## molybdenite (MoS2) [P63/mmc], H_i–Se_S complex, 2H polytype, at the measured lattice, charge -1, atom: Mo with 5 S at 2.40 Å and 1 Se at 2.53 Å, 2.5 Å from the defect
HSE06 ΔSCF on r²SCAN geometries results
remark: such values missed their lab check, which had only other elements
Mo 3d core-level shift relative to the perfect crystal: -0.22 eV